| compound | space group | case | functional | result |
|---|---|---|---|---|
| Ca2MnO3 | Immm | - | BEEF-vdW | density of states within about 0.2 eV of the Fermi energy 0.171 states/eV per atom; spin polarisation in the vicinity of the Fermi level -20.00 %; maximum spin magnetic moment on a single atom 3.249 Bohr magnetons |
| trigonal Co₂AlSi₂ | P-3m1 | under biaxial strain of +2% in the (0001) plane | r²SCAN+rVV10 | density of states within about 0.2 eV of the Fermi energy 0.314 states/eV per atom |